Relaxed structures from a DFT study of SiHCl3 adsorbed on Si-terminated NbSi2(10-12) precovered with 11.7 F per nm²

They can include metastable forms and reference structures, such as a clean host or a free molecule. Learned potentials proposed many of the starting structures, and made any amorphous part.

A slab (Cl3F18HNb27Si61), relaxed in rev-vdW-DF2 with the first 45 atoms held:
110
Lattice="14.3393 0 0 -4.658 10.7008 0 0 0 27.5" pbc="T T F"
Si 10.837 1.617 6
Si 6.56 2.243 6.037
Si -0.275 5.184 6
Si 9.787 5.81 6.037
Si 2.952 8.751 6
Si -1.325 9.377 6.037
Si 13.782 0.504 6.487
Si 2.67 4.071 6.487
Si 5.897 7.638 6.487
Nb 8.364 0.541 6.881
Si 4.105 1.081 6.863
Nb 11.592 4.108 6.881
Si 7.332 4.648 6.863
Nb 0.479 7.674 6.881
Si 10.559 8.215 6.863
Nb 0.284 2.986 7.313
Nb 3.511 6.553 7.313
Nb 6.738 10.12 7.313
Nb 1.702 0.082 7.744
Nb 4.929 3.648 7.744
Nb 8.156 7.215 7.744
Si 9.119 3.031 7.763
Si -1.993 6.598 7.763
Si 1.234 10.165 7.763
Si 12.238 1.901 8.138
Si 1.126 5.468 8.138
Si 4.353 9.035 8.138
Si 6.803 2.023 8.588
Si 2.526 2.649 8.626
Si 10.03 5.59 8.588
Si 5.753 6.216 8.626
Si -1.082 9.157 8.588
Si 8.981 9.783 8.626
Si 9.748 0.911 9.076
Si -1.364 4.478 9.076
Si 1.863 8.045 9.076
Nb 4.331 0.947 9.47
Si 0.071 1.487 9.451
Nb 7.558 4.514 9.47
Si 3.298 5.054 9.451
Nb 10.785 8.081 9.47
Si 6.525 8.621 9.451
Nb 10.589 3.393 9.901
Nb -0.523 6.96 9.901
Nb 2.704 10.526 9.901
Nb 12.002 0.477 10.276
Nb 0.889 4.046 10.281
Nb 4.109 7.611 10.281
Si -2.775 10.573 10.343
Si 5.078 3.434 10.377
Si 8.302 6.989 10.384
Si 8.213 2.307 10.704
Si 11.445 5.871 10.714
Si 0.323 9.409 10.726
Si 2.755 2.433 11.218
Si 12.848 3.072 11.205
Si 5.982 6.014 11.239
Si 1.728 6.618 11.238
Si 9.199 9.557 11.217
Si 4.973 10.193 11.232
Si 5.763 1.355 11.628
Si 8.957 4.898 11.672
Si -2.199 8.489 11.764
Nb 0.297 1.35 11.972
Nb 3.501 4.897 12.048
Si 10.402 1.866 12.055
Si -0.685 5.439 12.088
Nb 6.741 8.485 12.063
Si 2.466 9.02 12.072
Nb 3.397 0.212 12.481
Nb 6.566 3.784 12.456
Nb 9.77 7.371 12.505
Nb 8.005 0.819 12.824
Nb 11.232 4.369 12.826
Si 12.291 0.638 12.87
Si 1.144 4.066 12.905
Si 4.379 7.721 12.865
Nb 0.1 7.92 12.916
Si -3.655 10.044 13.34
Si 8.886 3.147 13.447
Si -2.268 6.669 13.49
Si 1.01 10.384 13.619
F 3.467 1.761 14.102
Si -0.266 2.536 14.106
Si 3.913 3.412 14.092
F 6.691 5.331 14.124
Si 3.045 6.275 14.146
Si 7.156 6.97 14.104
Si 6.261 9.914 14.142
F 9.799 8.988 14.305
F 5.538 3.085 14.424
F 12.62 3.358 14.434
F 8.783 6.598 14.428
F 1.46 6.795 14.435
F -2.347 10.108 14.433
F 4.717 10.584 14.437
F 6.64 0.618 14.655
F 9.809 3.889 14.663
F -1.294 7.409 14.677
F 0.8 9.171 14.782
F 0.129 2.204 15.623
F 3.372 3.662 15.586
F 6.652 7.257 15.599
F 3.535 6.303 15.671
F 6.74 9.913 15.671
H 0.079 5.058 16.014
Cl 11.727 5.483 16.972
Si -0.579 5.45 17.278
Cl 0.059 7.308 17.824
Cl -0.143 4.096 18.734

A slab (Cl3F18HNb27Si61), relaxed in rev-vdW-DF2 with the first 45 atoms held:
110
Lattice="14.3393 0 0 -4.658 10.7008 0 0 0 27.5" pbc="T T F"
Si 10.837 1.617 6
Si 6.56 2.243 6.037
Si -0.275 5.184 6
Si 9.787 5.81 6.037
Si 2.952 8.751 6
Si -1.325 9.377 6.037
Si 13.782 0.504 6.487
Si 2.67 4.071 6.487
Si 5.897 7.638 6.487
Nb 8.364 0.541 6.881
Si 4.105 1.081 6.863
Nb 11.592 4.108 6.881
Si 7.332 4.648 6.863
Nb 0.479 7.674 6.881
Si 10.559 8.215 6.863
Nb 0.284 2.986 7.313
Nb 3.511 6.553 7.313
Nb 6.738 10.12 7.313
Nb 1.702 0.082 7.744
Nb 4.929 3.648 7.744
Nb 8.156 7.215 7.744
Si 9.119 3.031 7.763
Si -1.993 6.598 7.763
Si 1.234 10.165 7.763
Si 12.238 1.901 8.138
Si 1.126 5.468 8.138
Si 4.353 9.035 8.138
Si 6.803 2.023 8.588
Si 2.526 2.649 8.626
Si 10.03 5.59 8.588
Si 5.753 6.216 8.626
Si -1.082 9.157 8.588
Si 8.981 9.783 8.626
Si 9.748 0.911 9.076
Si -1.364 4.478 9.076
Si 1.863 8.045 9.076
Nb 4.331 0.947 9.47
Si 0.071 1.487 9.451
Nb 7.558 4.514 9.47
Si 3.298 5.054 9.451
Nb 10.785 8.081 9.47
Si 6.525 8.621 9.451
Nb 10.589 3.393 9.901
Nb -0.523 6.96 9.901
Nb 2.704 10.526 9.901
Nb 12.012 0.473 10.28
Nb 0.87 4.077 10.331
Nb 4.115 7.612 10.281
Si -2.774 10.563 10.345
Si 5.091 3.424 10.372
Si 8.311 6.987 10.395
Si 8.213 2.303 10.702
Si 11.438 5.884 10.713
Si 0.33 9.401 10.72
Si 2.775 2.397 11.181
Si 12.833 3.064 11.226
Si 5.983 6.001 11.235
Si 1.742 6.608 11.242
Si 9.21 9.524 11.22
Si 4.967 10.186 11.234
Si 5.77 1.339 11.63
Si 8.959 4.886 11.654
Si -2.212 8.472 11.762
Nb 0.291 1.355 12.001
Si -0.757 5.439 11.989
Si 10.387 1.876 12.05
Nb 3.503 4.86 12.063
Nb 6.737 8.483 12.089
Si 2.491 9.034 12.106
Nb 3.418 0.187 12.47
Nb 6.571 3.776 12.459
Nb 9.815 7.34 12.518
Si 12.196 0.513 12.843
Nb 8.012 0.826 12.827
Nb 11.215 4.422 12.825
Si 1.305 3.71 12.911
Si 4.369 7.668 12.861
Nb 0.084 7.91 12.868
Si -3.622 9.997 13.32
Si 8.886 3.153 13.457
Si -2.081 6.727 13.603
Si 1.008 10.3 13.634
F 3.561 1.722 14.096
Si -0.658 2.132 14.133
Si 3.982 3.384 14.095
F 6.706 5.319 14.128
Si 2.971 6.251 14.121
Si 7.176 6.952 14.11
Si 6.163 9.82 14.165
F 9.837 8.956 14.31
F 5.608 3.058 14.439
F 12.487 3.282 14.428
F 0.663 4.149 14.423
F 8.811 6.571 14.404
F 1.393 6.798 14.399
F -2.323 10.097 14.425
F 4.655 10.555 14.457
F 6.642 0.545 14.651
F 9.798 3.939 14.657
F 0.66 9.178 14.847
F -0.385 1.703 15.645
F 3.453 3.626 15.595
F 6.705 7.225 15.62
F 3.446 6.281 15.653
F 6.659 9.866 15.686
Cl -1.789 5.53 16.829
H 1.023 4.812 16.966
Si 0.066 5.634 17.728
Cl 0.664 7.584 17.754
Cl -0.106 4.928 19.634

A slab (F18Nb27Si60), relaxed in rev-vdW-DF2 with the first 45 atoms held:
105
Lattice="14.3393 0 0 -4.658 10.7008 0 0 0 27.5" pbc="T T F"
Si 10.837 1.617 6
Si 6.56 2.243 6.037
Si -0.275 5.184 6
Si 9.787 5.81 6.037
Si 2.952 8.751 6
Si -1.325 9.377 6.037
Si 13.782 0.504 6.487
Si 2.67 4.071 6.487
Si 5.897 7.638 6.487
Nb 8.364 0.541 6.881
Si 4.105 1.081 6.863
Nb 11.592 4.108 6.881
Si 7.332 4.648 6.863
Nb 0.479 7.674 6.881
Si 10.559 8.215 6.863
Nb 0.284 2.986 7.313
Nb 3.511 6.553 7.313
Nb 6.738 10.12 7.313
Nb 1.702 0.082 7.744
Nb 4.929 3.648 7.744
Nb 8.156 7.215 7.744
Si 9.119 3.031 7.763
Si -1.993 6.598 7.763
Si 1.234 10.165 7.763
Si 12.238 1.901 8.138
Si 1.126 5.468 8.138
Si 4.353 9.035 8.138
Si 6.803 2.023 8.588
Si 2.526 2.649 8.626
Si 10.03 5.59 8.588
Si 5.753 6.216 8.626
Si -1.082 9.157 8.588
Si 8.981 9.783 8.626
Si 9.748 0.911 9.076
Si -1.364 4.478 9.076
Si 1.863 8.045 9.076
Nb 4.331 0.947 9.47
Si 0.071 1.487 9.451
Nb 7.558 4.514 9.47
Si 3.298 5.054 9.451
Nb 10.785 8.081 9.47
Si 6.525 8.621 9.451
Nb 10.589 3.393 9.901
Nb -0.523 6.96 9.901
Nb 2.704 10.526 9.901
Nb 12.002 0.477 10.276
Nb 0.889 4.045 10.28
Nb 4.108 7.611 10.28
Si -2.775 10.574 10.343
Si 5.078 3.434 10.377
Si 8.302 6.99 10.383
Si 8.213 2.307 10.704
Si 11.445 5.872 10.713
Si 0.322 9.408 10.727
Si 2.756 2.433 11.219
Si 12.848 3.072 11.204
Si 5.983 6.015 11.238
Si 1.728 6.617 11.239
Si 9.198 9.558 11.217
Si 4.973 10.192 11.232
Si 5.763 1.355 11.627
Si 8.957 4.898 11.671
Si -2.198 8.489 11.766
Nb 0.296 1.352 11.974
Nb 3.503 4.898 12.048
Si 10.402 1.866 12.053
Si -0.684 5.437 12.083
Nb 6.74 8.485 12.063
Si 2.466 9.019 12.072
Nb 3.397 0.212 12.481
Nb 6.567 3.784 12.455
Nb 9.77 7.371 12.504
Nb 8.005 0.819 12.824
Nb 11.232 4.369 12.824
Si 12.291 0.642 12.873
Si 1.147 4.069 12.901
Si 4.377 7.717 12.863
Nb 0.1 7.913 12.922
Si -3.655 10.043 13.338
Si 8.887 3.147 13.446
Si -2.263 6.667 13.484
Si 1.009 10.379 13.618
F 3.469 1.761 14.101
Si -0.261 2.551 14.111
Si 3.921 3.41 14.09
F 6.687 5.331 14.123
Si 3.043 6.271 14.148
Si 7.153 6.97 14.102
Si 6.261 9.914 14.142
F 9.8 8.985 14.303
F 5.546 3.078 14.418
F 12.626 3.375 14.44
F 8.781 6.595 14.423
F 1.457 6.781 14.443
F -2.348 10.106 14.433
F 4.716 10.584 14.436
F 6.639 0.612 14.655
F 9.815 3.888 14.662
F -1.301 7.378 14.694
F 0.798 9.163 14.781
F 0.143 2.22 15.623
F 3.389 3.665 15.585
F 6.653 7.257 15.598
F 3.549 6.306 15.667
F 6.738 9.912 15.671
